DFT results

- the gas-phase reaction MoO2(acac)2 + SiH(NH2)3 → MoH(O)(OSi(NH2)3)(acac)2, second reactant: a molecular model of a hydride on nitride; surface modeled: silicon nitride; acac: acetylacetonate: ωB97X-D3(BJ) (remark: a species has a lower, rearranged form) r_Si–H (broken bond, product geometry) 2.80 Å, residual Si···H Mayer bond order in the product after cleavage of that bond 0.00, length of the newly formed Mo–H bond in the product 1.62 Å, Mayer's bond order for the new molybdenum-hydrogen bond in the reaction product 0.94, length of the newly formed Si–O bond in the product 1.62 Å, Mayer's bond order for the new silicon-oxygen bond in the reaction product 1.17
- third transition state in the aqueous cleavage of the Si-H bond of Si(SiH3)2(OH)-H (a cluster model of silicon) by OH⁻ with N(CH3)4⁺, 3 further explicit waters, etchant at 1 mol/L, its parts already together, associative path; at this point: H transfer: B3LYP-D4/C-PCM Si–H(leaving group) distance 3.380 Å, magnitude of the imaginary frequency ν‡ 629 cm⁻¹
- first transition state in the aqueous oxidation of the Si-H bond of SiH(SiH3)(OH)-H (a cluster model of silicon) by peracetic acid, 3 further explicit waters, etchant at 1 mol/L, multistep oxidation; at this point: Si-O forms and 2 H transfers: B3LYP-D4/C-PCM Si–H(leaving group) distance 1.487 Å, magnitude of the imaginary frequency ν‡ 388 cm⁻¹, length of the forming Si–O bond 2.061 Å, forming bond–leaving group bond angle 77 degrees
- second transition state in the aqueous cleavage of the Si-H bond of SiH2(OH)-H by water, 3 further explicit waters, in pure water, associative path; at this point: Si-H breaks and H transfer: B3LYP-D4/C-PCM Si–H(leaving group) distance 1.703 Å, magnitude of the imaginary frequency ν‡ 1014 cm⁻¹